## MgPdGa in P-62m, (10-10) surface, 8.5 Å film
r²SCAN results
mean distance to the nearest neighbour: 2.605 Å
distance between the film's outermost nuclei: 6.546 Å
shortest distance between two atoms: 2.530 Å

## TaNb3As2P2 in Cm, no. 8, (010) face, 8.4 Å thick film
r²SCAN results
mean distance to the nearest neighbour: 2.485 Å
distance between the film's outermost nuclei: 6.977 Å
shortest distance between two atoms: 2.389 Å

## Ti2GaN MAX phase, (10-10) face, 12.9 Å thick film
r²SCAN results
mean distance to the nearest neighbour: 2.220 Å
distance between the film's outermost nuclei: 11.92 Å
shortest distance between two atoms: 2.009 Å

## Pt2NiSi4 in R-3m, no. 166, (11-20) face, 9.4 Å thick film
r²SCAN results
mean distance to the nearest neighbour: 2.316 Å
distance between the film's outermost nuclei: 7.879 Å
shortest distance between two atoms: 2.271 Å

## Mg2AgGaSe4 in I-42m, no. 121, (100) face, 14.9 Å thick film
HSE06 results
mean distance to the nearest neighbour: 2.452 Å
distance between the film's outermost nuclei: 15.30 Å
shortest distance between two atoms: 2.326 Å

## CoPt4Ni4 in I4/mmm, (100) surface, 4.0 Å film
r²SCAN results
mean distance to the nearest neighbour: 2.495 Å
distance between the film's outermost nuclei: 2.567 Å
shortest distance between two atoms: 2.266 Å

## Ba2Ir3O8 in C2/m, no. 12, (110) face, 16.7 Å thick film
r²SCAN results
mean distance to the nearest neighbour: 2.064 Å
distance between the film's outermost nuclei: 15.55 Å
shortest distance between two atoms: 1.803 Å

## Ta4Cr, (100) film, about 7 Å thick ({210} on the underlying cubic axes), with Nb for the outermost Ta
PBEsol results
mean distance to the nearest neighbour: 2.612 Å
height between the outermost atoms: 6.218 Å
distance from a replaced site to the nearest atom of the rest of the film: 2.666 Å